DFT results

According to r2SCAN, Ni substituting for Co (8-fold site) in FeCo3Al2 (P4/mmm) (1 in 12) (remark: doubtful: the cells may be in different spin or electronic states, so their differences needn't come from the stated change) has an electronic density of states near the Fermi level (within about 0.4 eV) of 0.280 states/eV per atom, a spin polarisation near the Fermi level of 27.89 % and a net spin magnetic moment per cell of 21.89 Bohr magnetons.
At the r2SCAN level, the Ag_{Mg} defect in MgWPt2 (P4/mmm) (1 in 8) shows an electronic density of states near the Fermi level (within about 0.4 eV) of 0.462 states/eV per atom.
At the BEEF-vdW level, the (11-20) surface of NbPtCu (P-6m2) (4.3 Å film) shows an electronic density of states near the Fermi level (within about 0.2 eV) of 1.060 states/eV per atom.
According to r2SCAN, BaCoS2O8 (C2/m) has a cell parameter a of 8.176 Å, a b-axis lattice constant of 5.235 Å and a lattice parameter c of 7.818 Å.